Formula, Symmetry, Case, Method, Remark, Result
vanadium disulfide (VS2), P-3m1, -, PW91, -, D(E) averaged from about 0.2 eV below to about 0.2 eV above EF 0.686 states/eV per atom; avg. Fermi velocity vF 3.402 10⁵ m/s
B2Co2Y(101) slab, I4/mmm, 10.0 Å film, DFT-PBE, -, D(E) averaged from about 0.2 eV below to about 0.2 eV above EF 0.489 states/eV per atom
Mg2Zn(10-10) slab, P-62m, 13.9 Å film, DFT-PBE, -, D(E) averaged from about 0.2 eV below to about 0.2 eV above EF 0.391 states/eV per atom
gold (Au), -, "(111) film, about 12 Å thick, with Pt for the outermost Au", DFT-PBEsol, -, D(E) averaged from about 0.2 eV below to about 0.2 eV above EF 0.593 states/eV per atom
CoRh, P-6m2, -, DFT-PBEsol, doubtful, D(E) averaged from about 0.2 eV below to about 0.2 eV above EF 1.280 states/eV per atom; spin polarization near the Fermi level -0.12 %
tungsten carbide (WC), Cmcm, -, DFT-PBE, -, D(E) averaged from about 0.2 eV below to about 0.2 eV above EF 0.426 states/eV per atom; avg. Fermi velocity vF 7.066 10⁵ m/s
ordered NbAs0.5P0.5(100) slab, Imm2, 5.1 Å film, revPBE, -, D(E) averaged from about 0.2 eV below to about 0.2 eV above EF 0.811 states/eV per atom
h-Al2Ti(010) slab, -, 18.2 Å film, DFT-r2SCAN, -, D(E) averaged from about 0.2 eV below to about 0.2 eV above EF 0.437 states/eV per atom
GePdPtSi(010) slab, Pmc21, 6.2 Å film, DFT-r2SCAN, -, D(E) averaged from about 0.2 eV below to about 0.2 eV above EF 0.498 states/eV per atom
orthorhombic ditungsten carbide(001) slab, -, 7.8 Å film, DFT-r2SCAN, -, D(E) averaged from about 0.2 eV below to about 0.2 eV above EF 0.562 states/eV per atom
Al5AsN2P2, R3m, -, DFT-PBEsol, -, D(E) averaged from about 0.2 eV below to about 0.2 eV above EF 0.073 states/eV per atom
IrRu(11-20) slab, P-6m2, 9.6 Å film, DFT-PBEsol, -, D(E) averaged from about 0.2 eV below to about 0.2 eV above EF 1.409 states/eV per atom
CuPtSn2(10-10) slab, P-3m1, 7.0 Å film, DFT (LDA), "doubtful: the k-mesh, or the interpolation on it, may be too coarse", D(E) averaged from about 0.2 eV below to about 0.2 eV above EF 0.453 states/eV per atom
ordered NiGe0.5Si0.5(001) slab, P21/m, 17.3 Å film, DFT (LDA), -, D(E) averaged from about 0.2 eV below to about 0.2 eV above EF 0.366 states/eV per atom
η2-AlCu(100) slab, C2/m, 11.0 Å film, DFT-PBE, -, D(E) averaged from about 0.2 eV below to about 0.2 eV above EF 0.336 states/eV per atom
fcc titanium(001) slab, -, 8.2 Å film, WC, -, D(E) averaged from about 0.2 eV below to about 0.2 eV above EF 1.678 states/eV per atom